an extra Zr atom in hydrogenated amorphous silicon carbonitride (SiCN:H) with 39% H (mean over cells' lowest sites) was studied in r2SCAN+rVV10 on r2SCAN geometries (remark: not checked against measurements; the glass is a bond-switching model), where its transition level above valence band (+2/+1) equals 0.78 eV and its transition level above valence band (+1/0) equals 1.23 eV.

Within HSE06 + a hydrogenic model with r2SCAN's band mass, Be on Al's site in Ga7AlAs8 in F-43m (an ordered alloy) (remark: spin-orbit coupling matters here, and is left out; not checked against measurements) is found to have a transition level above valence band (0/-1) of 0.04 eV and a transition level below conduction band (0/-1) of 1.45 eV.

The point defect Se<sub>O</sub> in m-zirconia (4-fold Zr-coordinated O site, mean distance 2.21 Å, total magnetic moment 0 μB for q = +6 and 1 μB for q = +5, metastable configuration for q = +6) was studied in r²SCAN (remark: it has rearranged away from the named sites; one charge is never the lowest (negative U); an unsure charge correction; this method missed its lab check), where its transition level above valence band (+6/+5) equals 0.02 eV and its transition level below conduction band (+6/+5) equals 4.14 eV.

The point defect Na<sub>Al</sub> in sapphire (alumina) (net magnetization 3 μB (q = +1), 2 μB (q = 0)) was studied in DD-r2SCAN (remark: the spin is unsure), where its transition level above valence band (+1/0) equals 1.79 eV and its transition level below conduction band (+1/0) equals 8.36 eV.

C on O's site next to Mg on Hf's site in HfZrO4 in Pc (an ordered alloy, in its lowest form at each charge) was studied in r²SCAN (remark: not checked against measurements), where its transition level above valence band (-1/-2) equals 2.94 eV, its pressure coefficient of the transition level's height above the valence band (-1/-2) equals 9 meV/GPa and its pressure coefficient of the transition level's depth below the conduction band (-1/-2) equals 4 meV/GPa.

Within r2SCAN with HSE06 band edges, the point defect Rh<sub>Te</sub> in paratellurite (tellurium dioxide) (remark: less sure for a partly filled d or f shell; the carriers may be the host's own; a charge may not be stable; the host's gap may be too narrow) is found to have a transition level above valence band (+4/+3) of 0.46 eV and a transition level below conduction band (+4/+3) of 3.71 eV.

Within r²SCAN, a Nb<sub>Hf</sub>-N<sub>i</sub> pair in monoclinic hafnium oxide (most stable configuration of each charge state) (remark: not checked against measurements) is found to have a transition level above valence band (+2/0) of 1.44 eV, a pressure coefficient of the transition level's height above the valence band (+2/0) of 17 meV/GPa and a pressure coefficient of the transition level's depth below the conduction band (+2/0) of -12 meV/GPa.

A Mg<sub>Al</sub>-N<sub>O</sub> pair in rhombohedral perovskite lanthanum aluminate (most stable configuration of each charge state) was studied in r²SCAN (remark: one charge would lose its carrier to a band; not checked against measurements), where its transition level above valence band (+4/+3) equals -0.32 eV.

A v<sub>Si</sub>-H<sub>i</sub> pair in 4H-silicon carbide (at the h site of Si, total magnetic moment 1 μ_B for q = 0 and 2 μ_B for q = -1) was studied in HISS (remark: may be a broken-symmetry spin state; the spin is unsure; this method missed its lab check), where its transition level above valence band (0/-1) equals 1.96 eV and its transition level below conduction band (0/-1) equals 1.72 eV.

Within HISS, the point defect Se<sub>O</sub> in beta-gallium oxide (O site surrounded by 3 Ga atoms averaging 1.91 Å away, m<sub>tot</sub>(q = +2) = 0 μB, m<sub>tot</sub>(q = +1) = 1 μB) (remark: one charge is never the lowest (negative U); this method missed its lab check) is found to have a transition level above valence band (+2/+1) of 2.59 eV and a transition level below conduction band (+2/+1) of 2.80 eV.

The point defect Al<sub>i</sub> in AlN (aluminum nitride) (net magnetization 1 μB (q = +2), 0 μB (q = +1)) was studied in HSE (remark: one charge is never the lowest (negative U)), where its transition level above valence band (+2/+1) equals 3.48 eV and its transition level below conduction band (+2/+1) equals 2.11 eV.

Within r²SCAN, Al on Si's site next to interstitial Fe in diamond cubic Si in Fd-3m (net spin 4 μB at charge +1 and 3 μB at charge 0) (remark: one charge would lose its carrier to a band; this method missed its lab check) is found to have a transition level above valence band (+1/0) of -0.01 eV and a transition level below conduction band (+1/0) of 0.78 eV.

isolated tellurium adatom on an unsupported 2H-WSe<sub>2</sub> monolayer was studied in HSE (remark: such values missed their lab check), where its transition level above valence band (0/-1) equals 2.15 eV, its transition level below conduction band (0/-1) equals -0.07 eV and its transition level relative to the vacuum level (0/-1) equals -3.33 eV.

An Al<sub>Si</sub>-v<sub>N</sub> pair in β-silicon nitride (N site surrounded by 3 Si atoms averaging 1.74 Å away, m<sub>tot</sub>(q = -1) = 1 μB, m<sub>tot</sub>(q = -2) = 0 μB) was studied in HISS (remark: the pair isn't bound at some charges; this method missed its lab check), where its transition level above valence band (-1/-2) equals 4.51 eV and its transition level below conduction band (-1/-2) equals 2.12 eV.

Within HSE, amorphous gallium zinc oxide (2:1 Ga:Zn) with one O replaced by N (mean for 7 sites with 2 gallium and 1 zinc next to the oxygen being replaced) (remark: a learned potential made the glass; not checked against measurements, and a related check on crystals missed) is found to have a transition level above valence band (+1/-1) of 1.80 eV.

The point defect O<sub>i</sub> in α-aluminum fluoride was studied in DD-RSH-CAM (remark: a lower state may be missing; the guest may have taken a host atom's site; a charge may not be stable; the host's gap may be too wide; this method missed its lab check), where its transition level above valence band (-1/-2) equals 9.70 eV and its transition level below conduction band (-1/-2) equals 5.83 eV.

Within DD-RSH-CAM, the point defect C<sub>Se</sub> in cubic ordered Mg<sub>0.125</sub>Zn<sub>0.875</sub>Se in F-43m (site 16e of an ordered alloy, neighbours 3×Zn and 1×Mg, ⟨d⟩ = 2.47 Å) is found to have a transition level above valence band (0/-1) of 1.05 eV, a transition level below conduction band (0/-1) of 2.16 eV, a transition level above valence band (-1/-2) of 2.30 eV and a transition level below conduction band (-1/-2) of 0.90 eV.

Within r²SCAN, an extra Rh atom in amorphous SiOₓ with x = 1.75 (mean over cells' lowest sites) (remark: not checked against measurements; the glass is a bond-switching model; inside a band) is found to have a transition level above valence band (+2/+1) of -0.79 eV.

The point defect Sc<sub>Ti</sub> in rutile titanium dioxide was studied in DD-RSH-CAM (remark: less sure for a partly filled d or f shell; set by a bond between the host's own atoms, which hardly bind the guest; this method missed its lab check), where its transition level above valence band (+1/-1) equals 0.78 eV.

Within r2SCAN+rVV10, Cr adsorbed on a freestanding phosphorene monolayer (remark: the same atoms are lower as another defect; such values missed their lab check) is found to have a transition level above valence band (+1/0) of 0.44 eV, a transition level below conduction band (+1/0) of 0.59 eV and a transition level relative to the vacuum level (+1/0) of -4.76 eV.

Within DD-RSH-CAM, the point defect W<sub>i</sub> in bixbyite lanthanum oxide (remark: a lower state may be missing; spin-orbit coupling matters here, and is left out; less sure for a partly filled d or f shell; r2SCAN misplaces the host's 4f levels; a charge may not be stable; the host's gap may be too wide; this method missed its lab check) is found to have a transition level above valence band (+5/+4) of 3.27 eV, a transition level below conduction band (+5/+4) of 2.95 eV, a transition level above valence band (+4/+3) of 3.42 eV, a transition level below conduction band (+4/+3) of 2.80 eV, a transition level above valence band (+3/+2) of 4.51 eV and a transition level below conduction band (+3/+2) of 1.71 eV.

Within r2SCAN with HSE06 band edges, interstitial Ar in Al7BN8 in Cm (an ordered alloy) (remark: the carriers may be the host's own; a lower state may be missing; the guest may have taken a host atom's site; the host's gap may be too narrow) is found to have a transition level above valence band (+2/0) of 2.47 eV and a transition level below conduction band (+2/0) of 2.62 eV.

Within r2SCAN with HSE06 band edges, the point defect Nb<sub>Si</sub> in orthorhombic Si<sub>2</sub>CN<sub>4</sub> (silicon carbodiimide nitride) in Aea2 (remark: less sure for a partly filled d or f shell; the host's gap may be too narrow; this method missed its lab check) is found to have a transition level above valence band (+1/0) of 2.78 eV, a transition level below conduction band (+1/0) of 3.00 eV, a transition level above valence band (0/-1) of 4.12 eV and a transition level below conduction band (0/-1) of 1.65 eV.

Within G₀W₀@r2SCAN + r2SCAN relaxation energies, the point defect Re<sub>Pb</sub> in orthorhombic perovskite lead zirconate in Pbam (Wyckoff position 4h, coordinated by 8 O at 2.73 Å on average) (remark: spin-orbit coupling matters here, and is left out; less sure for a partly filled d or f shell; a charge may not be stable; the host's gap is unsure; not converged with the cell's size; not checked against measurements) is found to have a transition level above valence band (-2/-3) of 3.15 eV.

Within HSE, a N<sub>O</sub>-Zn<sub>In</sub> pair in c-indium oxide (most stable configuration of each charge state) (remark: its two charges lie on unlike sites or axes; not checked against measurements) is found to have a transition level above valence band (+3/+2) of 1.22 eV, a pressure coefficient of the transition level's height above the valence band (+3/+2) of -37 meV/GPa and a pressure coefficient of the transition level's depth below the conduction band (+3/+2) of 74 meV/GPa.

The point defect C<sub>i</sub> in β-yttrium fluoride was studied in HSE (remark: a lower state may be missing; the host's gap may be too narrow; the guest may have taken a host atom's site; this method missed its lab check), where its transition level above valence band (-3/-4) equals 7.77 eV and its transition level below conduction band (-3/-4) equals 2.46 eV.

Within r²SCAN, the point defect Zr<sub>Y</sub> in cubic yttrium oxide (6-fold O-coordinated Y site, mean distance 2.28 Å, total magnetic moment 1 μB for q = 0 and 0 μB for q = -1, metastable configuration for q = -1) (remark: the host itself traps this carrier about as well; this method missed its lab check) is found to have a transition level above valence band (0/-1) of 4.66 eV and a transition level below conduction band (0/-1) of 0.01 eV.

The point defect Be<sub>Al</sub> in cubic ordered AlSb<sub>0.125</sub>As<sub>0.875</sub> in F-43m (site 16e of an ordered alloy, neighbours 3×As and 1×Sb, ⟨d⟩ = 2.49 Å) was studied in HSE (remark: may be too deep; not checked against measurements), where its transition level above valence band (0/-1) equals 0.24 eV and its transition level below conduction band (0/-1) equals 1.42 eV.

The point defect Ta<sub>i</sub> in zircon-type ZrSiO<sub>4</sub> was studied in G₀W₀@r2SCAN + r2SCAN relaxation energies (remark: a lower state may be missing; spin-orbit coupling matters here, and is left out; less sure for a partly filled d or f shell; the host's gap may be too narrow; not converged with the cell's size; not checked against measurements), where its transition level above valence band (+2/+1) equals 4.73 eV and its transition level above valence band (+1/0) equals 5.30 eV.

Within DD-PBE0 on r2SCAN geometries, an extra Y atom in hydrogenated amorphous silicon carbide (SiC:H) with 42% H (ensemble mean over amorphous models, lowest-energy site in each) (remark: not checked against measurements; the glass is a bond-switching model; a charge between them is left out, as it didn't stay on the guest) is found to have a transition level above valence band (+3/+1) of 0.50 eV.

The point defect Ru<sub>Ge</sub> in α-quartz germanium dioxide in P3<sub>1</sub>21 was studied in DD-RSH-CAM (remark: not converged with the cell's size; less sure for a partly filled d or f shell; a charge may not be stable; the carriers may be the host's own; the host's gap may be too wide), where its transition level above valence band (+4/+3) equals 0.14 eV.

Within dielectric-dependent range-separated hybrid r2SCAN, O adatom on a freestanding SnO monolayer (remark: at one charge the adatom has sunk in, nearly as a split interstitial; one charge is never the lowest in HSE06 (negative U); such values missed their lab check) is found to have a transition level above valence band (-1/-2) of 3.13 eV, a transition level below conduction band (-1/-2) of 2.49 eV and a transition level relative to the vacuum level (-1/-2) of -3.92 eV.